DFT results

[PBEsol on HSE06 geometries] a-SiO2/β-Ga2O3(001), model's 24 Ga atoms bonded to six O in the β-Ga2O3 in a stack (remark: atoms' shifts narrowly missed their lab check; one small model of the interface): mean initial-state Ga 2p binding-energy shift (relative to the mean line inside the β-Ga2O3) = -0.05 eV, lowest initial-state Ga 2p binding-energy shift (relative to the mean line inside the β-Ga2O3) = -0.99 eV, highest initial-state Ga 2p binding-energy shift (relative to the mean line inside the β-Ga2O3) = 0.67 eV
[r2SCAN] a-In-Zn-O (In:Zn = 5:1) containing an H_i defect, charge state -1, H bonded to Zn (1.78 Å) and In (1.88 Å), closest O 2.65 Å away from H (remark: a learned potential made the glass; this method's wavenumbers just missed their lab check): highest harmonic wavenumber of H = 1275 cm⁻¹, net Bader charge of H = -0.43 e